Calculated properties

At the LDA level, the (11-20) surface of trigonal Ca2H3Br in P-3m1, trigonal (11.6 Å film) shows an electron affinity of 1.74 eV.

According to MS1, a neutral Si vacancy (site 2 of 3) in La2Pt3AgSi4 in P-4m2 (40-atom cell) has a density of states within about 0.4 eV of the Fermi level of 0.462 states/eV per atom.

At the PBEsol level, the As_N defect in monoclinic Zr6N in C2/m, monoclinic (1 in 4) shows a density of states within about 0.4 eV of the Fermi level of 0.985 states/eV per atom.

According to PBEsol, hexagonal Ta2Mo5C3N4 in P-6m2, hexagonal has a bulk modulus of 357 GPa.

At the r2SCAN+SOC level, the (001) surface of Nb2Sn in I4/mmm (9.1 Å film) shows a surface energy of 3.14 J/m2.

According to r2SCAN+rVV10, Pb substituting for Ag in BaCaAg2As2 in P-3m1 (1 in 8) (remark: doubtful: it includes the strain energy of another functional's geometry) has a substitution energy of 1.51 eV.

According to HISS, the (110) surface of tetragonal CrRh in P4/mmm, tetragonal (7.4 Å film) has a theoretical band gap of 0.00 eV.

At the LDA level, the (010) surface of orthorhombic In2AlAs3 in Imm2, orthorhombic (6.3 Å film) (remark: doubtful: it includes the strain energy of another functional's geometry) shows a surface energy of 0.73 J/m2.

At the PBEsol level, the (101) surface of BaCo6As4 in I4/mmm (11.2 Å film) shows a work function of 4.38 eV.

At the r2SCAN level, tetragonal CaMg2Pd9 in P4/mmm, tetragonal shows a lattice constant a of 4.004 Å and a lattice constant c of 11.88 Å.

At the PBEsol level, the (001) surface of tetragonal Li2CuSn2 in I41/amd, tetragonal (9.6 Å film) shows a density of states within about 0.2 eV of the Fermi level of 0.512 states/eV per atom.

According to r2SCAN, the (100) surface of tetragonal Pt4Pd4Bi in I4/mmm, tetragonal (8.5 Å film) has a mean distance to the nearest neighbour of 2.713 Å, a distance between the film's outermost nuclei of 7.042 Å and a shortest distance between two atoms of 2.667 Å.

At the r2SCAN level, a neutral Pt vacancy (site 2 of 4) in Ti2PtNiGe2 in Pm (48-atom cell, from the pure elements) shows a formation energy of 2.98 eV.

According to LDA, a freestanding sheet of orthorhombic Sn3ZnO4 in Amm2, orthorhombic (2 layers) has a hole mass (harmonic mean over directions) of 1.133 m_e.

According to r2SCAN, the Co_V× defect in cubic CaCo3V4O12 in Im-3, cubic (40-atom cell) has a mean outward shift of the defect site's first shell of neighbours of 0.004 Å and a largest shift of a host atom of 0.083 Å.

At the MS1 level, a (101)-oriented film of Sr2BiF2 (about 8 Å thick (on the ordered crystal's own axes), with H for the outermost F) (remark: doubtful) shows a work function of 2.11 eV.